DFT results

When Sr2ZnPAs (space group Cmc21) is calculated with HISS, the theoretical band gap E_g is 1.6 eV. We ran mBEEF on the barium iridium oxide BaIrO2 (space group Cmcm) and found that its density of electronic states g(E) within roughly 0.4 eV on either side of the Fermi level is 0.328 states/eV per atom. We ran HSE06 on N on the O site in MnRhAsO (space group P4/nmm) (1 in 8) and found that its density of electronic states g(E) within roughly 0.4 eV on either side of the Fermi level is 0.147 states/eV per atom, its net spin magnetisation per cell is 0.022 μB and its maximum atom-resolved spin moment is 4.153 μB. When a neutral vacancy on the P sublattice (site 8 of 8) in indium gallium aluminum phosphide InGa3Al4P8 (space group R3m) (48-atom cell) is calculated with TASK (remark: doubtful), the net spin magnetisation per cell is 1 μB. We ran TM on a neutral vacancy on the Ta sublattice (15-fold site) in intermetallic Ta4V3 (space group P6/mmm) (28-atom cell, V-rich) (remark: doubtful: it includes the strain energy of another functional's geometry) and found that its E_form is 5.0 eV. We ran r²SCAN on Ca4Sn2S3O5 (space group Pm) and found that its mean atomic volume is 18 Å³/atom. We ran PBEsol on a neutral Pt antisite on the Ta site in intermetallic TaVPt6 (space group P4/mmm) (32-atom cell, from the pure elements) and found that its E_form is 1.5 eV. When Ti12CO3N2 (space group Cmm2) is calculated with MACE-MPA-0 (machine-learned potential) (remark: doubtful: the cell and its end members may not have kept one structure), the ΔH_mix relative to Ti6C2N (P42/mnm) and Ti6O2N (P42/mnm) is -4.428 meV/atom. When the cadmium zinc telluride Cd3Zn5Te8 (space group Cm) is calculated with r2SCAN+D4, the theoretical widest gap in the density of states around E_F is 1.267 eV and the theoretical energy gap between occupied and unoccupied states is 1.267 eV. We ran TM on a neutral vacancy on the S sublattice (site 6 of 7) in Nb2Mo2S7Se (space group P3m1) (36-atom cell) and found that its density of electronic states g(E) within roughly 0.4 eV on either side of the Fermi level is 0.448 states/eV per atom. When Re substituting for Ga in Cr2GaC MAX phase (space group P63/mmc) (1 in 8) is calculated with r2SCAN+rVV10 (remark: doubtful), the density of electronic states g(E) within roughly 0.4 eV on either side of the Fermi level is 0.732 states/eV per atom, the spin polarisation in the vicinity of the Fermi level is 43.40 %, the net spin magnetisation per cell is 23.9 μB and the maximum atom-resolved spin moment is 1.724 μB. We ran PBEsol on a neutral vacancy on the Li sublattice (site 2 of 3) in lithium niobium oxide Li7NbO6 (space group R3) (28-atom cell, from the pure elements) and found that its E_form is 3.8 eV. When Hf on the Yb site in YbH2O2Cl (space group P2_1/m) (25% Hf) is calculated with r²SCAN (remark: doubtful), the density of electronic states g(E) within roughly 0.4 eV on either side of the Fermi level is 1.790 states/eV per atom. When the (110) surface of ScZr2Fe (space group Pnma) (7.7 Å film) is calculated with PBEsol, the WF is 3.1 eV. We ran HSE06 on an intermetallic Ni3Cu2Al(0001) slab (space group P-3m1) (18.5 Å film) and found that its theoretical band gap E_g is 0.0 eV. When a two-dimensional (2D) nanosheet of chromium palladium oxide CrPd2O6 (space group C2/m) (3 layers) is calculated with r2SCAN+rVV10, the cleavage energy is 0.4 J m-2. We ran PBEsol on an intermetallic Co5CuGa4(101) slab (space group P4/mmm) (11.1 Å film) and found that its magnetic moment per atom is 0.2 μB per atom. We ran r2SCAN+rVV10 on Cl on the O site (site 1 of 2) in paramontroseite vanadium(IV) oxide (1 in 16) and found that its substitutional energy is 2.5 eV. When the (110) surface of La2AsSb (space group P4/mmm) (18.9 Å film) is calculated with r²SCAN, the WF is 4.0 eV. We ran HSE06 on an intermetallic USn3(111) slab (space group Pm-3m) (7.9 Å film) (remark: not the ground state; doubtful) and found that its WF is 3.8 eV. We ran r2SCAN+D3(BJ) on nickel monoselenide (space group R-3m) and found that its theoretical band gap E_g is 0.0 eV. We ran r²SCAN on MgYIr4 (space group F-43m) and found that its ΔE_f is -0.6 eV/atom. When Ni on the Co site (site 4 of 5) in intermetallic Co5Pt7 (space group Cm) (1 in 15) is calculated with LDA, the density of electronic states g(E) within roughly 0.4 eV on either side of the Fermi level is 1.227 states/eV per atom, the spin polarisation in the vicinity of the Fermi level is -41.59 %, the net spin magnetisation per cell is 31.87 μB and the maximum atom-resolved spin moment is 1.818 μB. When Pb on the Tl site in lithium thallium titanium chloride LiTl2TiCl6 (space group R-3) (1 in 8) is calculated with r²SCAN, the net spin magnetisation per cell is 5 μB.